Calculated properties

fourth transition state in the aqueous cleavage of the Si-N bond of Si(OSiH3)(NH2)2-NHSiH3 (a cluster model of silicon oxynitride) by HF with H3O⁺, 3 further explicit waters, etchant at 1 mol/L, its parts already together, associative path; at this point: H transfer by B3LYP-D4/C-PCM -> silicon–nitrogen separation along the bond to the leaving group 1.806 Å, imaginary frequency magnitude 371 cm^-1
transition state of the gas-phase ligand exchange Si(CH3)3(N(CH3)2) + Si2H6 → SiH(CH3)3 + CH3N(CH3)SiH2SiH3, singlet PES by ωB97X-D3(BJ) -> forming Si–N bond length 1.84 Å, Mayer bond order of the developing silicon–nitrogen bond 0.81
the transition state in the aqueous cleavage of the Si-N bond of SiH(OH)2-NHSiH3 (a cluster model of silicon nitride) by water, 3 further explicit waters, in pure water, direct path with no adduct; at this point: Si-O forms, Si-N breaks and 3 H transfers by B3LYP-D4/C-PCM -> silicon–nitrogen separation along the bond to the leaving group 2.646 Å, imaginary frequency magnitude 87 cm^-1, forming Si–O bond distance 1.820 Å, angle between the forming bond and the leaving-group bond 172 °
intermediate of the gas-phase reaction Hf(N(CH3)2)4 + cyclo[NHSiH2NHSiH2] → Hf(NHSiH2NHSiH2N(CH3)2)(N(CH3)2)3, singlet, with both the old and the new bonds; second reactant: a molecular model of a silazane ring of two Si; surface modeled: silicon nitride by ωB97X-D3(BJ) -> Si-N internuclear distance for the bond formed in going from reactants to products 1.96 Å, Mayer bond order for the silicon–nitrogen bond established in the course of the reaction 0.70
first saddle point along the Si–N bond-breaking path for Si(NH2)3-N(CH3)2 (SiCN cluster model) + F⁻ in water, 3 further explicit waters, etchant at 1 mol/L, associative path; at this point: Si-F forms by B3LYP-D4/C-PCM -> silicon–nitrogen separation along the bond to the leaving group 1.789 Å, imaginary frequency magnitude 140 cm^-1, forming Si–F bond distance 2.383 Å, angle between the forming bond and the leaving-group bond 179 °
second transition state for Si–N bond breaking in aqueous silicon nitride etching by H2O with the aid of NH3 (cluster model Si(OH)3-NH2), 3 further explicit waters, etchant at 1 mol/L, associative path; at this point: H transfer by B3LYP-D4/C-PCM -> silicon–nitrogen separation along the bond to the leaving group 2.024 Å, imaginary frequency magnitude 574 cm^-1
TS1 for cleavage of the Si–N bond of Si(OH)3–NH2 (silicon nitride cluster model) by aqueous H3PO4, 3 further explicit waters, etchant at 1 mol/L, associative path; at this point: Si-O forms by B3LYP-D4/C-PCM -> silicon–nitrogen separation along the bond to the leaving group 1.836 Å, imaginary frequency magnitude 56 cm^-1, forming Si–O bond distance 2.843 Å, angle between the forming bond and the leaving-group bond 168 °
the first transition state in the aqueous cleavage of the Si-N bond of Si(NH2)2(OH)-NHSiH3 (a cluster model of silicon nitride) by OH⁻, no further explicit waters, etchant at 1 mol/L, associative path; at this point: Si-O forms and H transfer by B3LYP-D4/C-PCM -> silicon–nitrogen separation along the bond to the leaving group 1.762 Å, imaginary frequency magnitude 199 cm^-1, forming Si–O bond distance 2.422 Å, angle between the forming bond and the leaving-group bond 172 °
second intermediate in the aqueous cleavage of the Si-N bond of Si(OPO(OH)2)(OH)2-NHSiH3 (a cluster model of nitride in phosphoric acid) by acid hydrolysis with H3O⁺, 3 further explicit waters, etchant at 1 mol/L, associative path; at this point: adduct by B3LYP-D4/C-PCM -> silicon–nitrogen separation along the bond to the leaving group 1.988 Å
ninth transition state in the aqueous cleavage of the Si-N bond of Si(NH2)2(OH)-N(SiH3)2 (a cluster model of silicon nitride) by water (helped by H3PO4), 3 further explicit waters, etchant at 1 mol/L, associative path; at this point: Si-N breaks by B3LYP-D4/C-PCM -> silicon–nitrogen separation along the bond to the leaving group 2.877 Å, imaginary frequency magnitude 38 cm^-1
gas-phase reaction Si(CH3)2(N(CH3)2)2 + Si(OH)(OSiH3)3 → Si(CH3)2(N(CH3)2)(OSi(OSiH3)3) + HN(CH3)2, second reactant: a molecular model of a lone silanol; surface modeled: silica by ωB97X-D3(BJ) -> r(Si–N) of the reacting bond in the first reactant 1.73 Å, Mayer bond order in reactant 1 of the Si–N bond involved in the reaction 1.09, q_Hirshfeld(Si) in the first reactant 0.43 e, second reactant's reacting H–O bond length 0.96 Å, Mayer bond order (MBO) of the reactive H–O bond in the second reactant 0.93
gas-phase proton-transfer reaction SiHCl3 + (CH3)3CNH2 → SiCl3NHC(CH3)3 + H2 by ωB97X-D3(BJ) -> new Si–N bond length in the first product 1.68 Å, Mayer bond order of the first product's new silicon–nitrogen bond 1.31, partial atomic charge (Hirshfeld) on Si in product 1 0.38 e, length of the new H-H bond in the second product 0.76 Å, H–H Mayer bond order (newly formed bond, second product) 1.00
first intermediate in the aqueous cleavage of the Si-N bond of SiF3-NHSiH3 (a cluster model of silicon nitride) by F⁻, 1 further explicit water, etchant at 1 mol/L, associative path; at this point: adduct by B3LYP-D4/C-PCM -> silicon–nitrogen separation along the bond to the leaving group 1.715 Å
first transition state in the aqueous cleavage of the Si-N bond of Si(OH)3-NH2 (a cluster model of silicon nitride) by acetic acid, 3 further explicit waters, etchant at 1 mol/L, associative path; at this point: Si-O forms by B3LYP-D4/C-PCM -> silicon–nitrogen separation along the bond to the leaving group 1.822 Å, imaginary frequency magnitude 35 cm^-1, forming Si–O bond distance 2.840 Å, angle between the forming bond and the leaving-group bond 171 °
fourth transition state in the aqueous cleavage of the Si-N bond of Si(NH2)3-NHSi(NH2)3 (a cluster model of silicon nitride) by HF, 3 further explicit waters, etchant at 1 mol/L, associative path; at this point: Si-N breaks by B3LYP-D4/C-PCM -> silicon–nitrogen separation along the bond to the leaving group 2.806 Å, imaginary frequency magnitude 80 cm^-1
second transition state in the aqueous cleavage of the Si-N bond of SiCl(OH)2-NHSiH3 (a cluster model of nitride with leftover Cl) by acid hydrolysis with H3O⁺, 3 further explicit waters, etchant at 1 mol/L, associative path; at this point: H transfer by B3LYP-D4/C-PCM -> silicon–nitrogen separation along the bond to the leaving group 1.987 Å, imaginary frequency magnitude 491 cm^-1
second transition state in the aqueous cleavage of the Si-N bond of Si(NHSiH3)2(OH)-NHSiH3 (a cluster model of silicon nitride) by water (helped by NH4⁺), 3 further explicit waters, etchant at 1 mol/L, associative path; at this point: Si-N breaks by B3LYP-D4/C-PCM -> silicon–nitrogen separation along the bond to the leaving group 2.442 Å, imaginary frequency magnitude 117 cm^-1
third transition state in the aqueous cleavage of the Si-N bond of Si(NHSiH3)3-NH2 (a cluster model of silicon nitride) by HF with H3O⁺, 3 further explicit waters, etchant at 1 mol/L, its parts already together, associative path; at this point: Si-N breaks by B3LYP-D4/C-PCM -> silicon–nitrogen separation along the bond to the leaving group 2.828 Å, imaginary frequency magnitude 61 cm^-1
fifth transition state in the aqueous cleavage of the Si-N bond of SiH2(NH2)-NHSiH3 (a cluster model of hydrogen-rich nitride or polysilazane) by water (helped by H3PO4), 3 further explicit waters, etchant at 1 mol/L, associative path; at this point: Si-O breaks by B3LYP-D4/C-PCM -> silicon–nitrogen separation along the bond to the leaving group 1.994 Å, imaginary frequency magnitude 94 cm^-1
second intermediate in the aqueous cleavage of the Si-N bond of Si(NH2)3-NHSi(CH3)3 (a cluster model of SiCN) by acid hydrolysis with H3O⁺, 3 further explicit waters, etchant at 1 mol/L, associative path; at this point: adduct by B3LYP-D4/C-PCM -> silicon–nitrogen separation along the bond to the leaving group 1.735 Å, new-bond length d(Si–O) 1.803 Å, angle between the newly formed bond and the leaving-group bond 95 °
the first transition state in the aqueous cleavage of the Si-N bond of Si(NH2)3-N(CH3)2 (a cluster model of SiCN) by HF2⁻, 3 further explicit waters, etchant at 1 mol/L, associative path; at this point: Si-F forms by B3LYP-D4/C-PCM -> silicon–nitrogen separation along the bond to the leaving group 1.898 Å, imaginary frequency magnitude 158 cm^-1, forming Si–F bond distance 2.295 Å, angle between the forming bond and the leaving-group bond 74 °
first intermediate in the aqueous cleavage of the Si-N bond of Si(NH2)2F-NHSiH3 (a cluster model of silicon nitride) by F⁻ with NH4⁺, 3 further explicit waters, etchant at 1 mol/L, its parts already together, associative path; at this point: adduct by B3LYP-D4/C-PCM -> silicon–nitrogen separation along the bond to the leaving group 1.743 Å
second transition state in the aqueous cleavage of the Si-N bond of Si(NH2)2-NH in the ring Si(NH2)2NH(SiH2NH) (a cluster model of silicon nitride) by OH⁻, 3 further explicit waters, etchant at 1 mol/L, associative path; at this point: Si-N breaks and H transfer by B3LYP-D4/C-PCM -> silicon–nitrogen separation along the bond to the leaving group 2.081 Å, imaginary frequency magnitude 1037 cm^-1
third intermediate in the aqueous cleavage of the Si-N bond of Si(NH2)3-N(CH3)2 (a cluster model of SiCN) by water (helped by H3PO4), 3 further explicit waters, etchant at 1 mol/L, associative path; at this point: adduct by B3LYP-D4/C-PCM -> silicon–nitrogen separation along the bond to the leaving group 2.018 Å
third transition state in the aqueous cleavage of the Si-N bond of Si(OH)3-NHBH2 (a cluster model of SiBN) by HF with H3O⁺, 3 further explicit waters, etchant at 1 mol/L, its parts already together, associative path; at this point: H transfer by B3LYP-D4/C-PCM -> silicon–nitrogen separation along the bond to the leaving group 1.922 Å, imaginary frequency magnitude 504 cm^-1
first intermediate in the aqueous cleavage of the Si-N bond of Si(OH)3-NH2 (a cluster model of silicon nitride) by F⁻, 3 further explicit waters, etchant at 1 mol/L, associative path; at this point: adduct by B3LYP-D4/C-PCM -> silicon–nitrogen separation along the bond to the leaving group 1.747 Å, new-bond length d(Si–F) 1.767 Å, angle between the newly formed bond and the leaving-group bond 89 °
second transition state in the aqueous cleavage of the Si-N bond of Si(OH)3-N(SiH3)2 (a cluster model of silicon nitride) by F⁻ with NH4⁺, 3 further explicit waters, etchant at 1 mol/L, its parts already together, associative path; at this point: H transfer by B3LYP-D4/C-PCM -> silicon–nitrogen separation along the bond to the leaving group 1.933 Å, imaginary frequency magnitude 1111 cm^-1
the fourth transition state in the aqueous cleavage of the Si-N bond of SiH2(NH2)-NHSiH3 (a cluster model of hydrogen-rich nitride or polysilazane) by F⁻, 3 further explicit waters, etchant at 1 mol/L, associative path; at this point: H transfer by B3LYP-D4/C-PCM -> silicon–nitrogen separation along the bond to the leaving group 1.961 Å, imaginary frequency magnitude 949 cm^-1
transition state for the gas-phase ligand-exchange reaction SiH3N(CH3)2 + SiH2Cl2 → SiH3Cl + SiH2ClN(CH3)2, singlet PES by ωB97X-D3(BJ) -> bond-breaking Si···N distance 1.97 Å, MBO(Si–N) for the breaking bond 0.67, bond-breaking Si···Cl distance 2.53 Å, MBO(Si–Cl) for the breaking bond 0.41, forming Si–Cl bond length 2.34 Å, Mayer bond order of the developing silicon–chlorine bond 0.66
the first transition state in the aqueous cleavage of the Si-N bond of Si(NH2)F2-NHSiH3 (a cluster model of silicon nitride) by HF, 3 further explicit waters, etchant at 1 mol/L, associative path; at this point: Si-F forms and 4 H transfers by B3LYP-D4/C-PCM -> silicon–nitrogen separation along the bond to the leaving group 1.698 Å, imaginary frequency magnitude 169 cm^-1, forming Si–F bond distance 2.369 Å, angle between the forming bond and the leaving-group bond 80 °
fourth transition state in the aqueous cleavage of the Si-N bond of Si(OH)3-NHCH3 (a cluster model of SiCN) by F⁻, 3 further explicit waters, etchant at 1 mol/L, associative path; at this point: Si-N breaks by B3LYP-D4/C-PCM -> silicon–nitrogen separation along the bond to the leaving group 2.565 Å, imaginary frequency magnitude 46 cm^-1
the second transition state in the aqueous cleavage of the Si-N bond of Si(NH2)3-NH2 (a cluster model of silicon nitride) by water (helped by H2SO4), 3 further explicit waters, etchant at 1 mol/L, its parts already together, associative path; at this point: H transfer by B3LYP-D4/C-PCM -> silicon–nitrogen separation along the bond to the leaving group 2.011 Å, imaginary frequency magnitude 511 cm^-1